First-principles data

Calculations on a free pair of neutral silicon and cobalt atoms (lowest electronic state found, the interaction energy over the bare nuclei's repulsion) with scalar-relativistic r2SCAN (remark: not checked against measurements) yield a screening function (0.5 Å apart) of 0.0689, a screening function (0.6 Å apart) of 0.0477 and a screening function (0.7 Å apart) of 0.0332.
With scalar-relativistic r2SCAN, we obtain for a free pair of neutral hydrogen and lead atoms (lowest electronic state found, the interaction energy over the bare nuclei's repulsion) (remark: not checked against measurements) a screening function (0.07 Å apart) of 0.521, a screening function (0.1 Å apart) of 0.424, a screening function (0.125 Å apart) of 0.361, a screening function (0.15 Å apart) of 0.309, a screening function (0.2 Å apart) of 0.229 and a screening function (0.25 Å apart) of 0.177.
Calculations on a free pair of neutral germanium and tantalum atoms (lowest electronic state found, the interaction energy over the bare nuclei's repulsion) with scalar-relativistic r2SCAN (remark: not checked against measurements) yield a screening function (0.35 Å apart) of 0.0844, a screening function (0.4 Å apart) of 0.0652, a screening function (0.45 Å apart) of 0.0514, a screening function (0.5 Å apart) of 0.0411, a screening function (0.6 Å apart) of 0.0262 and a screening function (0.7 Å apart) of 0.0167.
Calculations on a free pair of neutral tungsten and thallium atoms (lowest electronic state found, the interaction energy over the bare nuclei's repulsion) with scalar-relativistic r2SCAN (remark: not checked against measurements) yield a screening function (1 Å apart) of 0.00393 and a screening function (1.1 Å apart) of 0.00276.
Calculations on a free pair of neutral germanium and platinum atoms (lowest electronic state found, the interaction energy over the bare nuclei's repulsion) with scalar-relativistic r2SCAN (remark: not checked against measurements; lacks spin-orbit coupling, which matters here) yield a screening function (1 Å apart) of 0.00539, a screening function (1.1 Å apart) of 0.00369, a screening function (1.2 Å apart) of 0.00246, a screening function (1.3 Å apart) of 0.00159, a screening function (1.4 Å apart) of 0.000975 and a screening function (1.5 Å apart) of 0.000544.
Calculations on an isolated pair of neutral Ar and Br atoms (lowest electronic state found, the interaction energy over the bare nuclei's repulsion) with scalar-relativistic r2SCAN (remark: not checked against measurements) yield a screening function (1.1 Å apart) of 0.0101, a screening function (1.2 Å apart) of 0.00732, a screening function (1.3 Å apart) of 0.00538, a screening function (1.4 Å apart) of 0.00403, a screening function (1.5 Å apart) of 0.00309 and a screening function (1.6 Å apart) of 0.00235.
Calculations on a free pair of neutral vanadium and copper atoms (lowest electronic state found, the interaction energy over the bare nuclei's repulsion) with scalar-relativistic r2SCAN (remark: not checked against measurements) yield a screening function (0.2 Å apart) of 0.251, a screening function (0.25 Å apart) of 0.190, a screening function (0.3 Å apart) of 0.147, a screening function (0.35 Å apart) of 0.117, a screening function (0.4 Å apart) of 0.0950 and a screening function (0.45 Å apart) of 0.0757.
With scalar-relativistic r2SCAN, we obtain for a free pair of neutral barium and thallium atoms (lowest electronic state found, the interaction energy over the bare nuclei's repulsion) (remark: not checked against measurements) a screening function (0.4 Å apart) of 0.0577, a screening function (0.45 Å apart) of 0.0456, a screening function (0.5 Å apart) of 0.0368, a screening function (0.6 Å apart) of 0.0246, a screening function (0.7 Å apart) of 0.0167 and a screening function (0.8 Å apart) of 0.0117.
With scalar-relativistic r2SCAN, we obtain for an isolated pair of neutral Be and F atoms (lowest electronic state found, the interaction energy over the bare nuclei's repulsion) (remark: not checked against measurements) a screening function (0.05 Å apart) of 0.728, a screening function (0.07 Å apart) of 0.654, a screening function (0.1 Å apart) of 0.565, a screening function (0.125 Å apart) of 0.501, a screening function (0.15 Å apart) of 0.443 and a screening function (0.2 Å apart) of 0.347.
With scalar-relativistic r2SCAN, we obtain for a free pair of neutral magnesium and nickel atoms (lowest electronic state found, the interaction energy over the bare nuclei's repulsion) (remark: not checked against measurements) a screening function (1 Å apart) of 0.0105, a screening function (1.1 Å apart) of 0.00708, a screening function (1.2 Å apart) of 0.00481, a screening function (1.3 Å apart) of 0.00330, a screening function (1.4 Å apart) of 0.00226 and a screening function (1.5 Å apart) of 0.00152.
Calculations on a free pair of neutral copper and osmium atoms (lowest electronic state found, the interaction energy over the bare nuclei's repulsion) with scalar-relativistic r2SCAN (remark: not checked against measurements; lacks spin-orbit coupling, which matters here) yield a screening function (1.6 Å apart) of 0.000357, a screening function (1.8 Å apart) of 6.2e-05, a screening function (2 Å apart) of -8.01e-05 and a screening function (2.2 Å apart) of -0.000137.
With scalar-relativistic r2SCAN, we obtain for a free pair of neutral lithium and molybdenum atoms (lowest electronic state found, the interaction energy over the bare nuclei's repulsion) (remark: not checked against measurements) a screening function (0.8 Å apart) of 0.0296, a screening function (0.9 Å apart) of 0.0214, a screening function (1 Å apart) of 0.0153, a screening function (1.1 Å apart) of 0.0111, a screening function (1.2 Å apart) of 0.00809 and a screening function (1.3 Å apart) of 0.00612.